surface reaction CHCHCH_ads → C2H2_ads + CH_ads at the N/Ti-terminated (100) surface of TiN by harmonic transition-state theory on r2SCAN+rVV10//rev-vdW-DF2 (remark: the same calculation in rev-vdW-DF2 missed its lab check on barriers) -> log10 of the forward rate constant in s⁻¹ (200 °C) -8.6, log10 of the forward rate constant in s⁻¹ (300 °C) -5.1, log10 of the forward rate constant in s⁻¹ (400 °C) -2.5, log10 of the backward rate constant in s⁻¹ (300 °C, per site at unit coverages) 9.3
F-covered Si(100)-p(2×1) with all dimers doubly occupied (one F per dimer Si), C atom (in C2H6In; bonded to 3 H and In; one of 2 alike) of reacted InMe3 (split into C2H6FIn (with F from the slab, with no bond to the surface) and CH3 (on Si)), coverage 0.85 per nm² by r2SCAN ΔSCF on r2SCAN+rVV10 geometries (remark: not checked against measurements; other products may be lower) -> core-level C 1s binding-energy shift (relative to C bonded to 3 H and In in gaseous InMe3) 0.41 eV, initial-state part of the C 1s shift (relative to C bonded to 3 H and In in gaseous InMe3) 1.65 eV, final-state (screening) part of the C 1s shift (relative to C bonded to 3 H and In in gaseous InMe3) -1.24 eV
monoclinic zirconia, threefold O site by r2SCAN meta-GGA -> on-site force constant of O (softest direction) 4.5 eV/Å², on-site force constant of O (intermediate direction) 13.3 eV/Å², on-site force constant of O (stiffest direction) 23.7 eV/Å²
amorphous InGaZnO4 of low density (5.53 g/cm³), O atom (bonded to 4 In; 3.16 Å from the defect) at interstitial H (charge -1; as H on metal; nearest metals In at 1.8 Å, In at 2.3 Å, Ga at 3.2 Å, Zn at 3.5 Å and Ga at 3.5 Å) by LAK on r2SCAN geometries (remark: such values missed their lab check; a learned potential made the glass; usually not the lowest form at this charge) -> quadrupole coupling C_Q of ¹⁷O 2.47 MHz
amorphous SiO2 surface with an OH density of 4.1 nm⁻², PH3 adsorbed, 1.45 nm² cell by optB88-vdW//r2SCAN+rVV10 (remark: not checked against measurements; one patch of a glass that a learned potential made; the slab has a lower form) -> molecular adsorption energy (negative if bound) -0.56 eV
equilibrium [AuCl3(H2O)](aq) + Cl⁻(aq) ⇌ [AuCl4]⁻(aq) + H2O by PBE0-D3(BJ)/SMD//B3LYP-D4 with no outer waters (remark: the same calculation in ωB97M-V/SMD missed its lab check; the method's mean absolute error on like measurements is 8.8 log units) -> log10 of the binding constant at 25 °C 17.4
amorphous indium gallium zinc oxide with an atomic ratio of In:Ga:Zn = 2:1:2, O atom (bonded to 2 In, 1 Ga and 1 Zn; to 1 In, 1 Ga and 2 Zn without the defect; 3.28 Å from the defect) at interstitial H (charge -1; as a hydroxyl; nearest metals Ga at 2.4 Å, Zn at 2.4 Å, Zn at 2.6 Å, Zn at 2.7 Å and Zn at 2.9 Å) by r2SCAN meta-GGA (remark: such values missed their lab check; a learned potential made the glass; metals trap two of the electrons, and in HSE06 such forms are almost never as stable as charge +1; includes a lasting rearrangement of the glass) -> quadrupole coupling C_Q of ¹⁷O 3.43 MHz, field-gradient asymmetry η 0.29
thermal Ir ALD on Ir(111) with (EtCp)Ir(CHD) as the precursor, O2 as the first co-reactant and NH3 as the second, doses: 10 Pa for 2 s then 100 Pa for 10 s then 100 Pa for 10 s, with 5 s purges, chd: 1,3-cyclohexadiene by a mean-field microkinetic model on optB88-vdW//rev-vdW-DF2 (worse than guessing on published processes) (remark: this model missed its lab check; the model has no sink for the precursor's carbon, so any that stays limits growth; self-limited growth) -> net Ir growth per cycle (300 °C) 1.4 atoms/nm²
gallium antimonide, Ti_Ga defect by HSE06 hybrid DFT (remark: this method missed its lab check) -> highest stable charge 0.00 e, lowest stable charge -1 e
cyclic CH(SiCl)CHCHCHCH adsorbed on the Si-terminated TiSi(210) surface (lattice parameters b < c < a) by rev-vdW-DF2 -> shortest bond from adsorbate Cl to surface Ti 2.54 Å, shortest bond from adsorbate Si to surface Si 2.37 Å, shortest bond from adsorbate Si to surface Ti 2.47 Å, Cl-Si bond length within the adsorbate 2.28 Å, Si-C bond length within the adsorbate 1.97 Å, longest C-C bond length within the adsorbate 1.49 Å
gas-phase reaction Si(nPr)Cl3 + H2O → SiCl3(OH) + C3H8 by ωB97M-V//PBE0-D3(BJ) (remark: not checked against measurements; the barrier from the reactants' complex may be much higher) -> activation enthalpy at 298 K (one step, from separated reactants) 187.5 kJ/mol, Gibbs energy of activation at 298 K and 1 bar (one step, from separated reactants) 234 kJ/mol, Gibbs energy of activation at 500 K and 1 bar (one step, from separated reactants) 266 kJ/mol, Gibbs energy of activation at 700 K and 1 bar (one step, from separated reactants) 298 kJ/mol
bare β-Si3N4(0001), C atom (in C3H8N; bonded to 3 H and N) of the adsorbed product of the step Hf(NEtMe)4 → Hf(NEtMe)3* + NEtMe*, coverage 0.67 per nm² by r2SCAN ΔSCF on r2SCAN+rVV10 geometries (remark: its lab check passed, but had no case like this; the surface is metastable, as it has a lower form; the product may have lower forms) -> core-level C 1s binding energy (from the vacuum level of the adsorbate-free surface, calibrated to one measured line) 290.42 eV
Hf-substituted SnO2 (P42/mnm, Sn-site dopant fraction x = 4.17%, N_Hf = 1.1×10²¹ cm⁻³), periodic array of neutral dopants, at the undoped r2SCAN lattice, no spin-orbit coupling by HSE06 on r2SCAN geometries (remark: not checked against measurements) -> band velocity relative to the undoped band's (corrected for the array's band folding, conduction band, at the level that one electron per dopant would reach) 0.96, spectral weight kept by the unfolded band (conduction band, at the level that one electron per dopant would reach) 97 %, share of the band on Hf (conduction band, at the level that one electron per dopant would reach) 0.5 %, share of the band on the replaced atom before doping (conduction band, at the level that one electron per dopant would reach) 2.3 %
cubic platinum [Fm-3m], self-supporting film (orientation (111), thickness 1.81 nm), 8 atomic layers, 300 K, current along [10-1] by RPBE on rescaled PBEsol geometries (remark: not checked against measurements) -> ballistic conductance per width (Fermi level shifted by -0.2 eV) 42.3 G₀/nm, ballistic conductance per width (Fermi level shifted by -0.1 eV) 44.8 G₀/nm, ballistic conductance per width (Fermi level shifted by +0.1 eV) 36.3 G₀/nm, ballistic conductance per width (Fermi level shifted by +0.2 eV) 29.4 G₀/nm
monoclinic hafnium oxide [P21/c], C_O defect, on the O site with 3 Hf neighbours at a mean 2.08 Å, net spin 0 μB at charge +6 and 1 μB at charge +5 by HSE06 hybrid DFT (remark: it has rearranged away from the named sites; one charge is never the lowest (negative U); an unsure charge correction) -> mass-weighted displacement ΔQ between the charge states (+6/+5) 3.32 amu^½ Å, largest displacement of an atom between the charge states (+6/+5) 0.26 Å
Mo(HCl)(NH)Cl2 adsorbed on Mo/N-terminated β-Mo2N(001) by RPBE//rev-vdW-DF2 (remark: the same calculation in rev-vdW-DF2 missed its lab check; some starts fell apart, so it may be short-lived) -> formation energy (against Mo(s), HCl(g), NH3(g) and H2(g)) -1.80 eV